PET-MAD-S 1.6 (machine-learned potential) gives In<sub>5</sub>AuSb<sub>6</sub> in C222 an energy of formation of -0.13 eV per atom. r²SCAN gives Ru<sub>3</sub>NiAl<sub>4</sub> in Cmmm an energy of formation of -0.77 eV per atom.